DFT results

An O atom (bonded to 1 In, 1 Ga and 2 Zn at 1.96 to 2.17 Å) in amorphous InGaZnO4 of low density (5.24 g/cm³) (defect-free, quenched sample 7) was studied in LAK on r2SCAN geometries (remark: such values missed their lab check; a learned potential made the glass), where its quadrupole coupling C_Q of ¹⁷O equals -1.33 MHz.